formula, space group, case, functional, remark, result
uncovered (111) face of iridium, -, "band of the Ir-Si stretch of Si bonded to three C and Ir (mixed with the skeletal bend at Si bonded to three C and Ir; one mode per cell) at the reacting site before the step Cl* + SiMe3* → SiMe3Cl (earlier: SiMe3Cl dissociates at its bond to Cl), 1.0 nm² cell", rev-vdW-DF2, such values missed their lab check in r2SCAN+rVV10, harmonic frequency 303 1/cm
otherwise H-covered Si(110), -, "band of the rock of GeH3 bonded to Ge (4 modes per cell) at the reacting site after the step Ge2H6(g) → GeH3* + GeH3* (at two bonded surface atoms (bare Ge and bare Ge)), 1.3 nm² cell", DFT-PBEsol, the product may have lower forms, intensity-weighted harmonic frequency ΣI_iω_i/ΣI_i 442 1/cm
a-InGaZnO4 surface at a coverage of 6.9 OH/nm², -, "band of the O-H stretch of OH bonded to Al and In (one mode per cell) at the reacting site before the step O-H* + O-AlMe2* → (O)2AlMe* + CH4 (earlier: AlMe3 monomer binds at O-H and loses Me as CH4), 1.2 nm² cell", r2SCAN+rVV10, "such values missed their lab check in r2SCAN+rVV10; one small patch, and a learned potential made the glass; noisy force constants", harmonic frequency 3839 1/cm; fundamental frequency in the Morse oscillator model 3653 1/cm; harmonic wavenumber with deuterium substituted for hydrogen 2796 1/cm
(0001) surface of β-Si3N4 bearing 6.0 NH2 and 6.0 NH per square nanometer, -, "band of the twist of NH2 bonded to two Si (mixed with the Mo-N stretch of N bonded to Mo and Si; one mode per cell) at the reacting site after the step N-H* + MoF6 → N-MoF5* + HF, 1.5 nm² cell", DFT-PBEsol, "such values missed their lab check in r2SCAN+rVV10; other bonds also changed, which the equation doesn't show; the product may have lower forms", harmonic frequency 1132 1/cm
sapphire (Al2O3), -, "C–Cl defect pair (CAl–ClO), charge 0, C1 symmetry, local vibrational mode: the 2nd highest of 2, an asymmetric O-C-O stretch", RPBE at r2SCAN's lattice, "its lab check passed, but had no case like this", harmonic vibrational frequency 939 1/cm
"TiN(111), with a full layer of NH in the places of the next N", -, "band of the symmetric Mo-O stretch of O bonded to Mo (one mode per cell) at the reacting site after the step N-H* + MoO2Cl2 → N-MoO2Cl* + HCl, 0.9 nm² cell", r2SCAN+rVV10, such values missed their lab check in r2SCAN+rVV10; an idealized termination; the product may have lower forms, harmonic frequency 960 1/cm; harmonic wavenumber with deuterium substituted for hydrogen 959 1/cm
a-SiO2 surface at a coverage of 4.1 OH/nm², -, "band of the bend of OH bonded to Si (the highest in wavenumber of 3 such; one mode per cell) at the reacting site after the step (O)2Hf(NEtMe)2* + H2O → (O)2Hf(NEtMe)(OH)* + HNEtMe (earlier: Hf(NEtMe)4 binds at O-H and loses NEtMe as HNEtMe, then the grafted group loses NEtMe as HNEtMe to another O-H), 1.5 nm² cell", rev-vdW-DF2, "such values missed their lab check in r2SCAN+rVV10; one small patch, and a learned potential made the glass; the product may have lower forms", harmonic frequency 1122 1/cm
"hydrogen-terminated Si0.5Ge0.5(100) (2×1 reconstruction, one hydrogen atom at each end of every dimer)", -, "band of the Si-H stretch of SiH bonded to three Ge (one mode per cell) at the reacting site before the step Si-H* + Hf(NEtMe)4 → Si-Hf(NEtMe)3* + HNEtMe, 1.2 nm² cell", rev-vdW-DF2, one random arrangement of the alloy, harmonic frequency 2081 1/cm
2H-WSe2, P63/mmc, "P on Se's site next to a vacancy of W, 2H polytype, at the measured lattice, charge -2, C1 but nearly Cs symmetry, local vibrational mode: the highest of 2", RPBE, the ground state's spin is unsure; may depend on the cell's size and k-points, harmonic vibrational frequency 384 1/cm
bare p(2x2) Ge(100) slab with buckled Ge–Ge dimers, -, "gain peak (mostly the rock of CH3 bonded to N; the higher in wavenumber of 2 such) in the infrared difference spectrum (after less before, reacting groups only, field normal to the surface, 20 cm-1 line width) of the step Hf(NMe2)4 → Hf(NMe2)3* + NMe2*, 1.3 nm² cell", r2SCAN+rVV10, the product may have lower forms, harmonic frequency 1276 1/cm
wurtzite GaN, -, "F substitutional on N (FN), charge 0, C1 symmetry, local vibrational mode: the only one, in a phonon gap", HSE06 at r2SCAN's lattice, "its lab check passed, but had no case like this", harmonic vibrational frequency 418 1/cm
zincite (ZnO), -, "S–vacancy defect pair (SO–VZn), charge 0, Cs symmetry, further mode above the host's phonon bands: the highest of 3, largest on an O with 3 Zn as neighbours", DFT-r2SCAN, -, harmonic vibrational frequency 646 1/cm
hydroxyl-terminated monoclinic HfO2(-111) with 2.3 terminal and 2.3 bridged OH per nm², -, "band of the Hf-O stretch of O bonded to Hf and Si (mixed with the antisymmetric Hf-O stretch of O bonded to three Hf and Si; one mode per cell) at the reacting site after the step O-H* + SiCl4 → O-SiCl3* + HCl, 1.3 nm² cell", r2SCAN+rVV10, such values missed their lab check in r2SCAN+rVV10; the product may have lower forms, harmonic frequency 623 1/cm; harmonic wavenumber with deuterium substituted for hydrogen 626 1/cm
bare Ru(0001), -, "band of the skeletal bend at Ru bonded to C and 9 Ru (mixed with the skeletal bend at CH2 bonded to C and three Ru; antisymmetric Ru-C stretch of CH2 bonded to C and three Ru; 2 modes per cell) at the reacting site after the step ZnEt* → Zn* + Et* (earlier: ZnEt2 dissociates at its bond to Et), 1.0 nm² cell", rev-vdW-DF2, such values missed their lab check in r2SCAN+rVV10; the product may have lower forms, intensity-weighted harmonic frequency ΣI_iω_i/ΣI_i 311 1/cm
hydroxylated h-La2O3(0001) slab carrying 10.0 OH groups per nm², -, "band of the O-H stretch of hydrogen-bonded OH bonded to Hf and two La (one mode per cell) at the reacting site after the step O-H* + HfCl4 → O-HfCl3* + HCl, 1.2 nm² cell", DFT-PBEsol, such values missed their lab check in r2SCAN+rVV10; one of several forms of this termination; the product may have lower forms, harmonic frequency 3060 1/cm
uncovered (110) face of molybdenum, -, "band of the torsion of CH3 bonded to three Mo (one mode per cell) at the reacting site before the step Me* → CH2* + H* (earlier: Me is adsorbed alone), 1.1 nm² cell", DFT-PBEsol, such values missed their lab check in r2SCAN+rVV10, harmonic frequency 469 1/cm
zinc-blende GaAs, F-43m, "N on As's site next to Si on As's site, charge -1, Cs symmetry, local vibrational mode: the highest of 6", HSE06 at r2SCAN's lattice, -, "harmonic vibrational frequency (64-site supercell, single k-point) 480 1/cm"
uncovered (111) face of rhodium, -, "band of the rock of CH3 bonded to N (the highest in wavenumber of 3 such; one mode per cell) at the reacting site before the step NMe2* + H* → HNMe2 (earlier: HNMe2 dissociates at a bond to H), 1.0 nm² cell", DFT-PBEsol, such values missed their lab check in r2SCAN+rVV10, harmonic frequency 1151 1/cm
baddeleyite (ZrO2), -, "Si–Si defect pair (SiZr–SiZr), charge +1, C1 symmetry, local vibrational mode: the 3rd highest of 3, mainly a stretch of O-Si", PBEsol at r2SCAN's lattice, "its lab check passed, but had no case like this", "harmonic vibrational frequency (72-site supercell, single k-point) 836 1/cm"
ordered Hf0.5Zr0.5O2, "Pc, #7", "Si–O defect pair (Si_Hf–O_i), polar orthorhombic phase, Hf and Zr in alternate (001) planes, charge -2, at a 3-fold site of O, C1 symmetry, local vibrational mode: the highest of 3 found about its light atoms, mainly a stretch of Si-O", RPBE at r2SCAN's lattice, "its lab check passed, but had no case like this", harmonic vibrational frequency 837 1/cm
4H-SiC, -, "P–vacancy defect pair (PSi–VSi), 4H polytype, charge -1, Cs symmetry, local vibrational mode: the highest of 2, mainly a stretch of C-P", DFT-r2SCAN, -, harmonic vibrational frequency 1026 1/cm; wavenumber ν̃ in the harmonic approximation (C-13 rather than C-12 at a site 1.70 Å away from the defect's P) 997 1/cm